Simulation summary

[r2SCAN+rVV10] alpha-cristobalite SiO2 (101) surface carrying 4.9 × 10¹⁴ single silanols/cm², band of the Si-O stretch of OH bonded to Si (mixed with the bend of OH bonded to Si; motion of the slab's own bonds; 5 modes per cell) at the reacting site before the step O-H* + Hf(NEt2)4 → O-Hf(NEt2)3* + HNEt2, slab model with a cell area of 1.6 nm² (remark: such values missed their lab check in r2SCAN+rVV10): position of the band's lowest-lying mode in the harmonic approximation = 891 1/cm, highest harmonic frequency in the band = 957 1/cm